First-principles data

Mn2Fe2Co(100) surface (space group C2/m, #12), 11.5 Å thick film by r2SCAN => D(E) averaged from about 0.2 eV below to about 0.2 eV above EF 0.818 states/eV per atom, spin polarization near the Fermi level 12.79 %, largest on-site spin moment 3.665 μB
TiSe (space group Pnma), (001) surface, 9.3 Å film by SevenNet-0 (machine-learned potential) => surface energy 0.65 J/m^2
alpha-cristobalite SiO2(001) surface (space group P41212, #92), 5.2 Å thick film by LDA => IP 8.02 eV [measured: SiO2 (amorphous): ionisation energy 9.4 eV]
LaY3Ge2I4 (space group Pm) by PET-OMAD-S+D3(BJ) (machine-learned potential) => G_Hill 15.37 GPa, VRH Young's modulus 39.72 GPa, Γ-point frequency of the computational cell's topmost phonon branch 209.5 cm⁻¹, mixing energy relative to La2GeI2 and Y2GeI2 in the R-3m structure 8.669 meV per atom, VRH Poisson's ratio 0.292